First-principles data

TlSmMo2O8 (space group Pbcn) / r²SCAN / electron mass (along c) 1.9 m_e / electron mass (along a) 2.0 m_e / electron mass (along b) 2.7 m_e
Na$_{3}$U$_{3}$NpN$_{8}$ (sodium uranium neptunium nitride) (space group R$\bar{3}$m) / r²SCAN / electron mass (in the ab plane) 5.2 m_e
K$_{2}$Au$_{2}$ThTe$_{4}$ (potassium gold thorium telluride) (space group C2/m) / r²SCAN+rVV10 / electron mass (at 2° from c) 0.34 m_e / electron mass (along b) 0.37 m_e / electron mass (at 2° from the normal to the bc plane) 1.1 m_e
AcHS (space group P63/mmc) / r²SCAN / electron mass (in the ab plane) 0.43 m_e / electron mass (along c) 0.42 m_e